With PBEsol, we obtain for Hg₂MgS₃ (space group Imm2, no. 44) an electron effective mass m* of 0.08 m0.
With r2SCAN+rVV10, we obtain for Zn₂PbSrO₂S₂ (space group P3m1, no. 156) an electron effective mass m* of 0.30 m0.
Calculations on Li₂Sr₂AsPO₈ (space group Amm2, no. 38) with r2SCAN+D3(BJ) yield an electron effective mass m* of 0.56 m0.
With r2SCAN+D3(BJ)-ATM, we obtain for YBiF₆ (space group Fm3̄m, no. 225) an electron effective mass m* of 0.97 m0.